Simulation summary

SnGeSb4Te8 in C2/m, no. 12 by GLLB-SC -> computed smallest direct gap 0.347 eV
MgZnSi2O6 in R3, no. 146 by DFT (PBEsol) -> mean electron effective mass 0.38 m_e
NbZr3Se8 in Pmm2, no. 25, fixed NbMo3Se8 cell by GFN1-xTB (tight binding) (remark: doubtful: it relaxed to a cell whose proportions differ from the given one's by over 8%) -> density of states within about 0.4 eV of the Fermi level 0.841 states/eV per atom
Ru2Pt in P63/mmc by DFT (PBEsol) -> density of states within about 0.2 eV of the Fermi level 1.147 states/eV per atom, Drude plasma energy (mean over directions) 7.154 eV, Drude plasma energy (in the basal plane) 7.449 eV, Drude plasma energy (along c) 6.522 eV, resistivity times mean free path, ρλ (mean over directions) 5.059 10⁻¹⁶ Ω m², resistivity times mean free path, ρλ (in the basal plane) 4.897 10⁻¹⁶ Ω m²
cubic perovskite SrNbO3 in Pm-3m, +1% biaxial strain in the (001) plane by LDA+SOC -> computed band gap 0.00 eV
CdGa2As2 in Cmmm, no. 65, at p = 6 GPa by PBE+D3(BJ) (remark: doubtful) -> density of states within about 0.2 eV of the Fermi level 0.380 states/eV per atom
LaFeZn2 in P4/mmm, no. 123 by RPBE (remark: not the ground state) -> mean Fermi velocity 2.692 10⁵ m/s, spin polarisation near the Fermi level -43.72 %, largest spin moment on one atom 2.364 μB
Bi2RuFeO6 in R3, no. 146, +1.2% axial strain in the [0001] direction by DFT (PBEsol) -> density of states within about 0.2 eV of the Fermi level 0.681 states/eV per atom, spin polarisation near the Fermi level 23.28 %, largest spin moment on one atom 3.606 μB, energy relative to the unstrained cell 0.183 meV/atom, uniaxial stress, positive in tension 0.685 GPa